Computed values

formula  symmetry  system  method  change in net magnetic moment per vacancy [Bohr magnetons]
trigonal Cd3I5  P-3m1, #164  neutral cadmium vacancy defect  r2SCAN+rVV10  0.00
monoclinic TiHf3Li8N8  Pm, #6  neutral nitrogen vacancy defect  DFT-r2SCAN  0.99